At the HSE06 level, F on C's site next to Ti on Si's site in 4H-SiC (P63mc) (4H polytype, charge 0, spin 1/2, on the hexagonal site of Si and the quasi-cubic site of C, about Cs symmetry, nucleus: F with 1 Si at 1.62 Å and 1 Ti at 2.02 Å, part of the defect, 2.02 Å from the atom with the most spin) (remark: in a test radical the isotropic part was over 25% off the all-electron value) shows a principal ¹⁹F hyperfine value (smallest in size) of -18.0 MHz, a principal ¹⁹F hyperfine value (middle in size) of -32.1 MHz, a principal ¹⁹F hyperfine value (largest in size) of 167 MHz and a core-polarization part of the isotropic ¹⁹F hyperfine coupling of -44.9 MHz.